Computed values

Crystal	Symmetry	System	Method	Remark	Result
Ti4Ge2N3	P-3m1, No. 164	-	DFT (r2SCAN)	-	surface energy weighted by Wulff facet area fractions 1.13 J/m²; percentage of total facet area from the dominant form in the equilibrium morphology 39 %; ECS flatness 1.75; elongation of the Wulff shape 1; particle sphericity from the Wulff construction 0.82; energy of formation of a 5 nm nanocrystal -1.242 eV atom⁻¹
CaAg2SiS4	I222, No. 23	H_i defect	r2SCAN+rVV10, against HSE06's band edges	-	donor transition level below the conduction band minimum 1.40 eV; acceptor level above the VBM 0.03 eV; min(E_T − E_V, E_C − E_T) for the deepest defect level 0.03 eV; ΔE_form(H_i, q = +1) at the VBM 1.53 eV
Sr2SnSe3	C2/c, No. 15	-	DFT (r2SCAN)	-	formation energy -1.70 eV atom⁻¹
BeSnO3	R-3c, No. 167	-	hybrid DFT (HSE06)	-	calculated E_g 4.45 eV
CrB-type ThCo	-	-	DFT (r2SCAN)	-	mass density 11.83 g cm⁻³; cohesive energy per atom 5.50 eV atom⁻¹; density of states at the Fermi energy 0.65 per eV per atom
GaO	Pbca	-	DFT (r2SCAN)	no self-trapped carrier was found	self-trapping energy E_ST of a hole 0.00 eV
(311) ZrAl2 surface	Cmmm, No. 65	-	DFT (r2SCAN)	-	WF 4.32 eV
K3NaIr8Zn4Ge8	P4mm, No. 99	-	r2SCAN+rVV10	-	B_0 54 GPa
Zr2TaWC4	P6_3/mmc, No. 194	-	DFT (r2SCAN)	-	elastic shear modulus 199 GPa; modulus of elasticity in tension 488 GPa
Ca3Cd7(OH)10Cl10	P3m1	(10-10) surface	r2SCAN+rVV10	-	χ (semilocal DFT) 4.32 eV; semilocal IP 7.69 eV
PaCo5	F-43m	-	DFT (r2SCAN)	-	total magnetic moment per atom 1.04 Bohr magnetons per atom
W10Ge10Si9	P-4, No. 81	-	DFT (r2SCAN)	-	mass density 10.57 g cm⁻³; E_hull (compound itself excluded from the hull) 80 meV atom⁻¹; cohesive energy per atom 5.60 eV atom⁻¹; density of states at the Fermi energy 0.29 per eV per atom
LuIr2Ge2	P4/nmm, No. 129	He_i defect	DFT (r2SCAN)	in a cell of 20 atoms	binding energy E_b of one inserted He atom -2.00 eV; V(host + one He atom) − V(host) 5.6 Å3
cubic SrVO3	Pm-3m, No. 221	-	hybrid DFT (HSE06)	-	calculated minimum direct band gap 2.23 eV; mass density 5.48 g cm⁻³; E_hull (compound itself excluded from the hull) 45 meV atom⁻¹
ordered Hf0.5Zr0.5N	P4/mmm, No. 123	-	DFT (r2SCAN)	-	mass density 10.46 g cm⁻³; E_hull (compound itself excluded from the hull) 64 meV atom⁻¹; cohesive energy per atom 7.31 eV atom⁻¹; density of states at the Fermi energy 0.31 per eV per atom
(110) Hf15Ge16 surface	Cm, No. 8	-	the study of adsorption in HSE06+D4 (starting from r2SCAN's structures)	on one of two sides that nearly tie	HSE06-D4 E_ad of H -0.34 eV; difference in adsorption energies ΔE_ads(H) − ΔE_ads(N) from D4-corrected HSE06 0.77 eV
TlYTeSe	R-3m	-	r2SCAN+rVV10	-	V/N 31.3 A^3/atom
CsHfReN4	R-3m	-	r2SCAN+rVV10	-	B_0 43 GPa
(113) Mg5Bi2Te2 surface	P4_2/nmc, No. 137	-	r2SCAN+rVV10	-	specific surface energy 0.55 J/m²
ScHfTi2N4	C2/m, No. 12	-	DFT (r2SCAN)	-	B_0 262 GPa
Cs5Na13(BO3)6	P1, No. 1	-	DFT (r2SCAN)	-	mass density 3.67 g cm⁻³; cohesive energy per atom 4.63 eV atom⁻¹
La3Bi5O12	P1, No. 1	-	r2SCAN+U	-	V/N 18.3 A^3/atom
Cd4MnTeSe4	I-4	(210) surface	r2SCAN+rVV10	-	χ (semilocal DFT) 4.67 eV; semilocal IP 5.57 eV
Sc2TeS2	Fdd2, No. 43	-	DFT (r2SCAN)	-	mass density 3.88 g cm⁻³; E_hull (compound itself excluded from the hull) 55 meV atom⁻¹; cohesive energy per atom 5.14 eV atom⁻¹